orthorhombic Ti3SnO (Cmcm) was studied in LDA, where its formation enthalpy equals -1.45 eV per atom.

Ag2BeSnTe4 (I-4) (gap: HSE06, wavelength: 589, thickness: 500) was studied in r2SCAN with spin-orbit coupling, by independent particles and with the shift to HSE06's gap, at long wavelengths, where its independent-particle refractive index with SOC in the long-wavelength limit equals 3.18 and its static birefringence Δn (IPA, with SOC) equals 0.031.

An interstitial Be atom (Be_i) in tetragonal Cd4Te2SeS (I-42m) was studied in a hydrogen-like model (on r2SCAN+rVV10's band mass) (remark: a hydrogen-like estimate), where its donor level below the CBM equals 0.01 eV and its trap depth of the deepest defect level, relative to the nearest band edge equals 0.06 eV.

cubic HfGe (Fm-3m) was studied in r2SCAN, where its density equals 10.50 g cm⁻³, its cohesive energy equals 5.81 eV per atom and its N(E_F) equals 0.209 per eV per atom.

Within G0W0 from r2SCAN, orthorhombic LaInO3 is found to have a calculated QP gap at the G0W0 level of 4.78 eV.

Within r2SCAN, tetragonal MgZrN2 (I41/amd) is found to have a min ω_opt(Γ) of 175 cm-1 and a maximum zone-center phonon frequency without the nonanalytic correction of 557 cm-1.

orthorhombic NaY4Se5 (Immm) was studied in r2SCAN, where its density equals 5.32 g cm⁻³, its energy above the convex hull of competing phases equals 2 meV/atom, its cohesive energy equals 5.03 eV per atom and its N(E_F) equals 0.34 per eV per atom.

the tetragonal Be8Sn7SiAs16 (103) surface (I-4) was studied in r2SCAN (remark: may be polar), where its specific surface energy equals 0.92 J m-2.

Within r2SCAN, LiTiSi2O6 (C2/c) is found to have a density of 3.23 g cm⁻³, an energy above the convex hull of competing phases of 1 meV/atom and a cohesive energy of 6.24 eV per atom.

Within HSE06+D3, rhombohedral ZnAlPSe (R3m) is found to have a calculated min. direct gap of 3.26 eV, a calculated energy gap including spin-orbit interaction of 2.77 eV, a density of 4.03 g cm⁻³ and an energy above the convex hull of competing phases of 16 meV/atom.

rhombohedral InGeSe (R-3m) was studied in the single-layer tool (HSE06, on r2SCAN+rVV10's structure), where its isolated monolayer bandgap (HSE06) equals 1.53 eV.

Within the study of a defect (r2SCAN, against HSE06's band edges), vanadium at the Si position in tetragonal BeCdSi2As4 (I-4) is found to have an E_f(defect) at E_F = (E_V + E_C)/2 for the most favorable chemical potentials of 0.78 eV.